Computed values

1. zinc blende ZnO with uncompensated vacancies on 4.17% of the O sites, stress-free, Zn48O46 cell: r²SCAN+rVV10 cell volume normalized per cation site 22.94 Å3
2. tetragonal P42/nmc Hf$_{0.5}$Zr$_{0.5}$O$_2$ with Ca substituting 3.12% of the cation sites and charge-compensating vacancies on 1.56% of the O sites, clamped to the polar phase's (111) plane at +1% biaxial strain, in its own lowest orientation, one quasi-random Zr16Hf15CaO63 cell: r²SCAN+rVV10 cell volume normalized per cation site 33.61 Å3, σ$_∥$ (mean in-plane stress, tensile positive) 1.0 GPa
3. antipolar orthorhombic ZrO$_2$ (Pbca) with 3.12 cat.% Y, 3.12 cat.% Ga and charge-compensating oxygen vacancies (1.56% of O sites), stress-free, one quasi-random Zr30YGaO63 cell: r²SCAN+rVV10 cell volume normalized per cation site 33.73 Å3
4. O-deficient orthorhombic Pca2_1 Hf$_{0.75}$Zr$_{0.25}$O$_2$ with uncompensated vacancies on 6.25% of the O sites, stress-free, one quasi-random Hf24Zr8O60 cell: r²SCAN+rVV10 cell volume normalized per cation site 33.04 Å3, average anion off-centring along the polar direction, relative to the fluorite sites 0.303 Å